1. reaction HfH(cyclo[CCHCHCHCH])* → Hf(cyclo[CCHCHCHCH])* + H* on Hf/N-terminated HfN(100): optB88-vdW//rev-vdW-DF2 (remark: the same calculation in rev-vdW-DF2 missed its lab check) activation barrier from the adsorbed reactant 1.30 eV
2. reaction Ni(iPr-amd)2* → Ni(iPr-amd)* + iPr-amd* on Al/Ni-terminated NiAl(110) precovered with 7.3 CH3 per nm², 1.64 nm² cell, iPr-amd: N,N'-diisopropylacetamidinate: optB88-vdW//rev-vdW-DF2 (remark: the same calculation in rev-vdW-DF2 missed its lab check on clean surfaces' barriers; the barrier may be too high, as the path starts above the reactants' lowest state; only an estimate, as no saddle converged) activation barrier from the adsorbed reactant 2.74 eV, energy of the transition state relative to the gas-phase reactant 1.30 eV